Calculations on TiSbS2 in C2/c, #15 with r²SCAN yield a Ti 3d electron count per atom (filled states) of 2.8, a barycentre of the filled part of the Ti 3d band referenced to the Fermi energy of -3.22 eV, a Sb 5s electron count per atom (filled states) of 1.9, a barycentre of the filled part of the Sb 5s band referenced to the Fermi energy of -9.05 eV, a Sb 5p electron count per atom (filled states) of 2.8 and a barycentre of the filled part of the Sb 5p band referenced to the Fermi energy of -3.40 eV.
Calculations on InGeMoO6 in P42nm with r2SCAN+U yield an In 5s electron count per atom (filled states) of 0.5, a normalized first moment of the occupied In 5s projected density of states about the VBM of -5.63 eV, an In 5p electron count per atom (filled states) of 0.7, a normalized first moment of the occupied In 5p projected density of states about the VBM of -4.16 eV, a Ge 4s electron count per atom (filled states) of 0.6 and a normalized first moment of the occupied Ge 4s projected density of states about the VBM of -8.12 eV.